Calculated properties

## aluminum-doped GaSb (F-43m) with a dopant concentration of 5.5×10²⁰ atoms/cm³ (3.12% of the gallium replaced), periodic array of neutral dopants, at the undoped r2SCAN+rVV10 lattice, site symmetry -43m
r²SCAN results
remark: not checked against measurements
average Al nearest-neighbor distance: 2.655 Å
distance of Al from the ideal lattice position: 0.00 Å
mean radius R_1 of the replaced atom's first coordination shell in the dopant-free host: 2.643 Å